Calculated properties

Formula  Space group  Case  measured  Functional  Remark  Surface energy [J/m2]
W  Im-3m  (111) surface, 12.9 Å film  W (Im-3m): mean surface energy = 2.8 J/m² (solid-vapor surface)  MEAM (force field)  -  4.0
half-Heusler TiNiSi(1 1 0) surface  -  slab thickness = 9.8 Å  -  PBE  doubtful: it includes the strain energy of another functional's geometry  2.4
L12 Fe₃Pt(1 1 1) surface  -  slab thickness = 8.5 Å  -  LDA  doubtful: it includes the strain energy of another functional's geometry  2.5
In2O3  Pbcn  (100) surface, 8.0 Å film  -  PBE  doubtful: it includes the strain energy of another functional's geometry  1.0
GaAl₄Sb₅(1 0 0) surface  #44  slab thickness = 8.7 Å  -  vdW-DF2  doubtful: it includes the strain energy of another functional's geometry  0.5
SiO₂(1 1 0) surface  #82  slab thickness = 12.5 Å  SiO2 (amorphous): mean surface energy = 0.259 J/m² (296 K, surface enthalpy, dried precipitated silica gel, heat of solution calorimetry)  PBE  -  1.6
SnSiC₂(112̄0) surface  #160  slab thickness = 8.3 Å  -  PBEsol  -  2.1
InGaPAs(112̄0) surface  #160  slab thickness = 6.2 Å  -  SevenNet-l3i5+D3(BJ) (machine-learned potential)  -  0.8
CdZnSSe(112̄0) surface  #156  slab thickness = 6.1 Å  -  PET-OMat-S (machine-learned potential)  -  0.2
cubic K₃Sb(1 1 0) surface  -  slab thickness = 11.9 Å  -  PET-MAD-S 1.6 (machine-learned potential)  -  0.3
Nb₂AsP(0 1 0) surface  #44  slab thickness = 8.5 Å  -  PBE  doubtful: it includes the strain energy of another functional's geometry  2.5
C40 VSi₂(0001) surface  -  slab thickness = 10.6 Å  -  PET-OMat-S (machine-learned potential)  -  2.0